Compound, Space group, Case, Theory, Remark, Result
a (101) superlattice of rutile TiO2 and SnO2, -, "3 and 1 cation planes in turn, stress-free, space group P21/c, the ideal rutile cell's axes", LDA, the same calculation in PBEsol on the r2SCAN+rVV10 structure missed its lab check; the rutile cell can't hold a distortion that may lower it, optical permittivity along a 6.23; optical permittivity along b 6.27; optical permittivity along c 7.26
H2O2-mediated In–O bond scission in the In2O3 model cluster InCl2(H2O)-OIn(OH)2(H2O) in water without cleavage of the etchant's O–O bond, -, "3 added explicit waters, c(etchant) = 1 mol/L, via initial addition of the new group to the metal", r2SCAN-D4/SMD//B3LYP-D4, "this method missed its lab check; the change with temperature is unreliable; the metal has fewer neighbors than in many solids, so may react far more easily than its film; the metal may hold too few waters; ωB97M-V's barriers on metals are below measured ones; forms with a further bridge, which can be much lower, were left out", "log10 of the Eyring rate per bond in s⁻¹ (80 °C, 1 mol/L of etchant) 7.7"
"Si(100)-(2×1), with one H on each dimer atom", -, "band of the C-C stretch of CH bonded to two C (mixed with the bend of CH bonded to two C; the 2nd highest in wavenumber of 4 such; one mode per cell) at the reacting site after the step Si-H* + SiPh(OMe)3 → Si-SiPh(OMe)2* + MeOH, 1.2 nm² cell", PBEsol, the product may have lower forms, harmonic wavenumber 1353 cm-1
4H-CSi, -, "complex of Sc on the Si site and antisite C on the Si sublattice, 4H polytype, charge 0, spin 1/2, on the hexagonal site of Si and the quasi-cubic site of Si, about Cs symmetry, nucleus: C with 3 C at 1.41 to 1.55 Å, part of the defect, 2.74 Å from the atom with the most spin", DD-PBE0 on HSE06 geometries, -, isotropic ¹³C hyperfine coupling a 9.19 MHz; axial ¹³C hyperfine coupling b (A∥ = a + 2b) -1.66 MHz; net spin on the atom (in its Voronoi cell) -0.008 electrons
the reaction Rh(Me-amd)(CO)2* → Rh(CH3NC(CH3)NCH2)(CO)2* + H* on Rh(111) precovered with 5.1 C2H5 per nm², -, "1.57 nm² cell, Me-amd: N,N'-dimethylacetamidinate", r2SCAN+rVV10//rev-vdW-DF2, the same calculation in rev-vdW-DF2 missed its lab check on clean surfaces' barriers; a ligand is bound by another atom than usual; the slab's lower magnetic state isn't used, activation barrier from the adsorbed reactant 1.05 eV
gaseous P(NH2)(NHtBu)2, -, name: aminobis(tert-butylamino)phosphine, binary-encounter-Bethe (BEB) theory on G0W0 levels//ωB97X-D3(BJ), not checked against measurements, total electron-impact ionization cross section at 70 eV 35.6 Å²; total electron-impact ionization cross section at 100 eV 34.5 Å²; total electron-impact ionization cross section at 200 eV 27.1 Å²; total electron-impact ionization cross section at 500 eV 15.8 Å²; total electron-impact ionization cross section at 1000 eV 9.51 Å²
bare W(100), -, "one impact of a neutral 25 eV He atom, incident along the normal, on a line that passes 1.86 Å from W at the top and 1.91 Å from W at the top, slab at 0 K, at the moment of the greatest force on the projectile", r2SCAN molecular dynamics, "one trajectory, not a mean", "force on the projectile 80.8 eV/Å; distance from the projectile to the nearest W atom 1.04 Å; depth of the projectile (below the host's highest atom, negative above it) 6.99 Å; kinetic energy of the projectile 1.27 eV"
amorphous In-Ga-Zn oxide (In:Ga:Zn = 1:1:4), -, "H atom (neighbours Zn at 1.57 Å (which has 3 O), In at 1.95 Å (4 O); nearest O at 2.34 and 2.54 Å) at an O vacancy with one H 3.6 Å away (charge 0; as H on metal; the missing O was bonded to 2 In and 2 Zn; the metals nearest to the vacant site are In at 1.9 Å, In at 2.2 Å, Zn at 2.3 Å, Zn at 2.5 Å and In at 3.5 Å)", r2SCAN, a learned potential made the glass; it may ionize in a larger cell; this form is never the stable one in HSE06, net s spin on the atom (in its PAW sphere) 0.002 electrons
chd* → cyclo[CH2CHCHCHCHCH]* + H* over molybdenum (110) precovered with 2.7 CH2CHCH2 adsorbates per nm², -, "1.12 nm² cell, chd: 1,3-cyclohexadiene", RPBE//rev-vdW-DF2, "the layer rearranges into a higher form than its reference, and a lower one may exist; the reactant is unbound in this method, so this means little", activation barrier from the adsorbed reactant 0.29 eV
monoclinic HfO2, No. 14, "complex of interstitial Li and Sr on the Hf site, overall spin moment 0 μB when the defect charge is +1, 1 μB when it is 0", DD-r2SCAN, one charge is never the lowest (negative U); such values missed their lab check, vertical emission energy if radiative (electron capture at charge +1) 0.50 eV
amorphous ternary oxide containing indium and zinc in a mole ratio of 5 to 1, -, "O atom (bonded to 3 In; 3.69 Å from the defect) at an O vacancy with one H 2.1 Å away (charge -1; as H on metal; the missing O was bonded to 3 In; the metals nearest to the vacant site are In at 1.7 Å, In at 1.8 Å, In at 2.2 Å, In at 3.6 Å and In at 3.9 Å)", r2SCAN, "not checked against measurements; a learned potential made the glass; the structure isn't a minimum in HSE06; metals trap two of the electrons, and in HSE06 such forms are almost never as stable as charge +1; without the cell's charged background, about 0.2 eV higher per unit of positive charge; with the core hole its sign may differ", initial-state O 1s binding-energy shift (relative to its element's mean in the defect-free film) -0.74 eV; initial-state O 1s binding-energy shift (relative to the same atom without the defect) 0.05 eV
"bare WC(0001), ending in W", -, "ordered monolayer of the phosphonic acid C18H39O3P (R-PO(OH)2 → RPO3H* + ½ H2, R = octadecyl), 3.42 molecules/nm², 1 per cell", optB88-vdW on rev-vdW-DF2 geometries, this kind of calculation missed its lab check; such changes were mostly too negative; noisy by about 0.05 eV, change in work function on coating -2.48 eV
theta-Al2O3, No. 12, "interstitial H, overall spin moment 0 μB when the defect charge is +1, 1 μB when it is 0", r2SCAN, "one charge is never the lowest (negative U); from an extrapolated curve; such barriers missed their lab check, and real ones can be far lower", classical capture barrier from the configuration-coordinate curves (electron capture at charge +1) 0.38 eV; Marcus capture barrier (electron capture at charge +1) 0.37 eV; Marcus capture barrier (hole capture at charge 0) 0.07 eV
rhenium–iridium neutral-atom pair in isolation, -, "lowest-lying state found, taken as positive with the positive pole at Ir", scalar-relativistic r2SCAN, -, dipole moment (1.6 Å apart) -0.25 D; dipole moment (1.8 Å apart) -0.59 D; dipole moment (2 Å apart) -1.27 D
nickel silicide Ni3Si, No. 221, interstitial Sn (Sn_i) diffusion, PBEsol on r2SCAN geometries, "not checked against measurements; a lower, disordered structure isn't counted", migration barrier (in all three dimensions) 1.86 eV; solution energy at the highest saddle (against bulk Sn) 6.98 eV
amorphous ternary oxide containing gallium and zinc in a mole ratio of 2 to 1, -, "O atom (neighbours Ga at 1.85 Å (which has 4 O), Ga at 1.93 Å (3 O), Zn at 2.08 Å (4 O); 3.7 Å from the defect) at an O vacancy holding one H (charge -1; as H on metal; the missing O was bonded to 2 Ga and 1 Zn; nearest metals Ga at 1.8 Å, Ga at 1.9 Å, Ga at 3.1 Å, Ga at 3.1 Å and Zn at 3.3 Å)", HSE06 ΔSCF on r2SCAN geometries, "not checked against measurements; a learned potential made the glass; metals trap two of the electrons; without the cell's charged background, about 0.2 eV higher per unit of positive charge", core-level O 1s binding-energy shift (relative to its element's mean in the defect-free film) 0.02 eV
amorphous SiO2 with 4.1 OH/nm², -, "band of the C-C stretch of CH3 bonded to C (mixed with the N-C stretch of CH2 bonded to C and N; the lower in wavenumber of 2 such; one mode per cell) at the reacting site after the step (O)2Hf(NEtMe)2* + H2O → (O)2Hf(NEtMe)(OH)* + HNEtMe (earlier: Hf(NEtMe)4 binds at O-H and loses NEtMe as HNEtMe, then the grafted group loses NEtMe as HNEtMe to another O-H), A_cell = 1.5 nm²", rev-vdW-DF2, "not checked against measurements; one small patch, and a learned potential made the glass; the product may have lower forms", "infrared intensity (per cell, field normal to the surface) 1.0 km/mol"
wurtzite GaN, P63mc, "Fe on Ga's site next to P on N's site, charge +1, spin 2, about C3v symmetry, nucleus: Ga with 3 N at 1.92 to 1.93 Å and 1 P at 2.26 Å, 3.71 Å from the atom with the most spin, mean of 3 alike", PBEsol on HSE06 geometries, may be spin-contaminated; the isotropic part lacks core polarization, isotropic ⁶⁹Ga hyperfine coupling a 6.11 MHz; axial ⁶⁹Ga hyperfine coupling b (A∥ = a + 2b) 2.37 MHz
reaction Ir(CH2CHCH2)2* + O* → Ir(CH2CHCH2)* + CH2CH(CH2)O* on the Ir(100) surface, -, -, optB88-vdW//rev-vdW-DF2, "the same calculation in rev-vdW-DF2 missed its lab check; only an estimate, as no saddle converged", activation barrier from the separately adsorbed reactants 2.99 eV
free-standing (110)-cut membrane of rutile-structured GeO2 (P42/mnm) comprising 6 cationic layers, -, "2×1 cell, bare, doped with 2 N for O and 1 O vacancy per 36 Å² cell, dopants in the middle layers", LDA on r2SCAN+rVV10 geometries, not checked against measurements, solution energy (taking up NH3 and giving off H2O) 2.524 eV per N; magnitude of the change on doping in the vacuum-level step 0.02 eV
amorphous In-Ga-Zn oxide (In:Ga:Zn = 3:1:2), -, "Ga atom (bonded to 4 O; 3.07 Å from the defect) at an O vacancy with one H 2.0 Å away (charge -1; as H on metal; the missing O was bonded to 3 In; the metals nearest to the vacant site are In at 1.7 Å, In at 1.7 Å, In at 2.2 Å, Ga at 3.6 Å and Ga at 3.6 Å)", r2SCAN, "not checked against measurements; a learned potential made the glass; metals trap two of the electrons, and in HSE06 such forms are almost never as stable as charge +1; without the cell's charged background, about 0.2 eV higher per unit of positive charge; with the core hole its sign may differ", initial-state Ga 1s binding-energy shift (relative to its element's mean in the defect-free film) 0.02 eV; initial-state Ga 1s binding-energy shift (relative to the same atom without the defect) -0.08 eV
reaction Ti(N(CH3)2)Cl2* → Ti(N(CH3)2)Cl* + Cl* on Si-terminated C49-TiSi2(021) (axes a < c < b), -, -, rev-vdW-DF2, this method missed its lab check, activation barrier from the adsorbed reactant 0.13 eV
hexagonal La2O3, P-3m1, Mg on La's site, HSE06, -, "distance from the Mg atom to its nearest neighbour, O (charge +2) 1.97 Å; displacement of the Mg atom from the lattice site (charge +2) 0.51 Å; distance from the Mg atom to its nearest neighbour, O (charge +1) 1.98 Å; displacement of the Mg atom from the lattice site (charge +1) 0.50 Å; distance from the Mg atom to its nearest neighbour, O (charge -1) 2.02 Å; displacement of the Mg atom from the lattice site (charge -1) 0.67 Å"
TaN, P-6m2, "S trapped at a vacancy of N, S next to 6 Ta and 8 N, including the vacancy's formation, S taken from H2S with release of H2, removed N referred to the pure element", RPBE on rescaled r2SCAN geometries, not checked against measurements, solution energy (without zero-point energy) 2.76 eV; solution energy (with zero-point energy from r2SCAN) 2.72 eV